Calculated properties

We ran PET-MAD-S 1.6+D3(BJ) (machine-learned potential) on BiSb3Se2Te4 (Pm) and found that its ΔHf is -0.25 eV per atom. When Tm12Fe3In2 (I4/mmm) is calculated with DFT-PBE, the ΔHf is -0.19 eV per atom. We ran PBE+D3(BJ) on β-GaSe (P63/mmc) and found that its ΔHf is -0.56 eV per atom. As measured, GaSe (phase not stated) has a formation enthalpy of -146.4 kJ/mol (298 K). We ran DFT-r2SCAN on TiMoCN (R3m) and found that its ΔHf is -0.86 eV per atom. When corundum-type In2O3 (R-3c) is calculated with vdW-DF-C09 (remark: doubtful: it includes the strain energy of another functional's geometry), the ΔHf is -1.83 eV per atom. Experiment gives In2O3 (R-3c) a formation enthalpy of -925.92 kJ/mol (α, 298 K). When BP (R-3m) is calculated with PET-OMat-S+D3(BJ) (machine-learned potential), the ΔHf is -0.37 eV per atom. When BP (cubic, F-43m) is measured, the formation enthalpy is -29 kcal/mol, or -0.629 eV/atom (295 K, from violet phosphorus). We ran SevenNet-0 (machine-learned potential) on Ba3Ca3GaBiO2 (P-4m2) and found that its ΔHf is -1.46 eV per atom. We ran DFT (LDA) on GeSc4Te7 (P-3m1) (remark: doubtful: it includes the strain energy of another functional's geometry) and found that its ΔHf is -0.98 eV per atom. We ran LAK on NaBiTe2 (P4/mmm) (remark: doubtful: it includes the strain energy of another functional's geometry) and found that its ΔHf is -0.41 eV per atom. We ran DFT-PBE on InBN2 (R3m) and found that its ΔHf is 0.20 eV per atom. We ran PBE+U on GdTeF (Pnma) and found that its ΔHf is -2.86 eV per atom. When W3MoTe8 (Pm) is calculated with DFT-PBE (remark: doubtful: it includes the strain energy of another functional's geometry), the ΔHf is -0.04 eV per atom. We ran DFT-r2SCAN on SnZn3O4 (P3m1) (remark: doubtful: it includes the strain energy of another functional's geometry) and found that its ΔHf is -1.42 eV per atom. We ran DFT-PBEsol on Co2Pt3Si10 (I4/mmm) and found that its ΔHf is -0.54 eV per atom. We ran DFT-PBE on W2CrO9 (Cmmm) (remark: doubtful: it includes the strain energy of another functional's geometry) and found that its ΔHf is -1.87 eV per atom. We ran SevenNet-l3i5 (machine-learned potential) on K4ZnP2 (R-3m) and found that its ΔHf is -0.44 eV per atom.